Simulation summary

When Au9 Ca2 Mg3 (space group C222) is calculated with r²SCAN, the average Bader charge of Ca is 1.48 e, the average Bader charge of Mg is 1.60 e and the average Bader charge of Au is -0.86 e.
We ran r²SCAN on Ca1 O9 U1 V2 (space group Pmn21) and found that its average volume of calcium atoms by Bader partitioning is 12.2 Å3, its average volume of uranium atoms by Bader partitioning is 14.3 Å3, its average volume of vanadium atoms by Bader partitioning is 7.7 Å3 and its average volume of oxygen atoms by Bader partitioning is 17.6 Å3.
When Sr12Ag5In (space group Immm) is calculated with r²SCAN, the theoretical band gap is 0.00 eV.
When AgPdS4 (space group P2/c) is calculated with r²SCAN, the volume is 20.0 Å³ per atom.
We ran r²SCAN on Ce1 Li3 Sc2 Se6 (space group C2/m) and found that its electron effective mass along the b axis is 0.66 m_e, its conduction-band effective mass 15° off the bc-plane normal is 0.68 m_e and its electron effective mass in a direction tilted 15 degrees from the c axis is 0.88 m_e.
When Se4 Ta1 Ti1 (space group P2/m) is calculated with r²SCAN+rVV10, the ħω_p is 3.46 eV, the r.m.s. Fermi speed is 5.20 ×10⁵ m/s, the electrical resistivity times electron MFP is 21.9 ×10⁻¹⁶ Ω m², the smallest intraband plasma frequency is 1.17 eV, the plasma frequency along the direction where it is highest is 4.36 eV and the best-axis ρλ is 14.0 ×10⁻¹⁶ Ω m².
When MgRh5 (space group Cmmm) is calculated with r²SCAN, the imaginary dielectric function ε2 (interband only) at 0.5 eV is 171, the imaginary dielectric function ε2 (interband only) at 0.75 eV is 122, the imaginary dielectric function ε2 (interband only) at 1 eV is 86, the imaginary dielectric function ε2 (interband only) at 1.25 eV is 66, the imaginary dielectric function ε2 (interband only) at 1.5 eV is 48 and the imaginary dielectric function ε2 (interband only) at 2 eV is 31.
We ran r²SCAN on Ga1 Mg3 Ni4 (space group I4/mmm) and found that its N_3d(EF) of Ni in states/(eV·Ni atom) is 0.54, its N_4s(EF) of Ga in states/(eV·Ga atom) is 0.046 and its N_4p(EF) of Ga in states/(eV·Ga atom) is 0.44.
We ran r²SCAN on Ag4 Ga1 Zn2 (space group Cmmm) and found that its N_4d(EF) of Ag in states/(eV·Ag atom) is 0.055, its N_3d(EF) of Zn in states/(eV·Zn atom) is 0.008, its N_4s(EF) of Ga in states/(eV·Ga atom) is 0.066 and its N_4p(EF) of Ga in states/(eV·Ga atom) is 0.67.
We ran r²SCAN+rVV10 on Rb3TlTh2S6 (space group C2/m) and found that its average Bader charge of Rb is 0.81 e, its average Bader charge of Tl is 0.55 e, its average Bader charge of Th is 2.35 e and its average Bader charge of S is -1.28 e.
We ran r²SCAN+rVV10 on LiAl2(OH)6Cl (space group P63/mcm) and found that its Cl 3p PDOS per atom integrated over occupied states is 5.6 and its occupied Cl 3p band center relative to the valence band maximum is -0.25 eV.
When Ba1 Ca2 Zn1 (space group I4/mmm) is calculated with r²SCAN, the volume is 38.3 Å³ per atom.